crystal; case; functional; remark; mean travel of the anions relative to the cations [Å]; effective charge of an anion over its travel [e]
polar orthorhombic (Pca21) Hf0.5Zr0.5O2 with Gd on 6.25% of the cation sites and compensating vacancies on 1.56% of the O sites; (001) film at -1% biaxial strain, one quasi-random Hf15Zr15Gd2O63 cell, uniform polarization reversal through the tetragonal structure; r²SCAN+rVV10; -; 0.545; -2.00
polar orthorhombic (space group No. 29) ZrO2 with Al on 6.25% of cation sites, compensating V_O on 1.56% and uncompensated V_O on 3.12% of O sites; zero stress, single Zr30Al2O61 SQS, homogeneous polarization switching via the tetragonal phase; r²SCAN+rVV10; -; 0.499; -2.13
polar Pca2₁ orthorhombic ZrO2; (111) film, biaxial strain ε = +3%, uniform switching, tetragonal pathway; r²SCAN+rVV10; the tetragonal structure is no minimum here, so the path may pass by others; 0.478; -1.95
polar orthorhombic ZrO2 (space group Pca2_1) with 6.25% of the cations replaced by La and 6.25% by Ta; fully relaxed at zero stress, one Zr28La2Ta2O64 special quasirandom structure, uniform switching path that exchanges the polar and spacer layers; r²SCAN+rVV10; -; 0.566; -1.97
ZrO2 (polar orthorhombic Pca2₁) doped with Mn on 6.25% of the cation sublattice and charge-balanced by vacancies on 3.12% of O sites; zero stress, single Zr30Mn2O62 SQS, homogeneous polarization switching via the tetragonal phase; r²SCAN+rVV10; -; 0.502; -1.97
wurtzite ZnO with Li on 4.17% of the cation sites and Ga on 4.17% of the cation sites; stress-free, one quasi-random Zn44Li2Ga2O48 cell, uniform polarization reversal through the layered hexagonal structure; r²SCAN+rVV10; -; 1.243; -2.00
HfO2 (polar orthorhombic Pca2₁) doped with Ca on 3.12% of the cation sublattice and charge-balanced by vacancies on 1.56% of O sites; (111)-oriented film at +1% epitaxial strain, biaxial, one Hf31CaO63 special quasirandom structure, uniform switching through the t-phase; r²SCAN+rVV10; the tetragonal structure is no minimum here, so the path may pass by others; 0.518; -1.95
HfO2 (polar orthorhombic Pca2₁) doped with Lu on 18.8% of the cation sublattice and charge-balanced by vacancies on 4.69% of O sites; fully relaxed at zero stress, one Hf26Lu6O61 special quasirandom structure, uniform switching path that exchanges the polar and spacer layers; r²SCAN+rVV10; "the polar phase is strongly distorted; a more distorted form of the stress-free polar phase is lower"; 0.384; -1.98
polar orthorhombic (Pca21) ZrO2 with Sr on 3.12% of the cation sites and compensating vacancies on 1.56% of the O sites; (111) film at 0% biaxial strain, one quasi-random Zr31SrO63 cell, uniform polarization reversal through the tetragonal structure; r²SCAN+rVV10; -; 0.529; -1.98
Hf0.5Zr0.5O2 (polar orthorhombic Pca2₁) doped with Y on 6.25% of the cation sublattice and charge-balanced by vacancies on 1.56% of O sites; uniform cation-plane-crossing switching path through Pbcm (oxygen crosses), (111) film, ε_biax = -1%, one quasirandom Hf15Zr15Y2O63 cell; r²SCAN+rVV10; -; 0.692; -2.02
HfO2 (polar orthorhombic Pca2₁) doped with Sr on 3.12% of the cation sublattice and charge-balanced by vacancies on 1.56% of O sites; (001) epitaxial film, biaxial strain of -2%, alloy modelled by one Hf31SrO63 SQS, spatially uniform switching where the spacer layers turn polar and the polar layers turn into spacers; r²SCAN+rVV10; -; 0.567; -2.02
polar orthorhombic (Pca21) ZrO2 with Sc on 6.25% of the cation sites and compensating vacancies on 1.56% of the O sites; (001) film at -3% biaxial strain, one quasi-random Zr30Sc2O63 cell, uniform polarization reversal through the tetragonal structure; r²SCAN+rVV10; -; 0.586; -2.08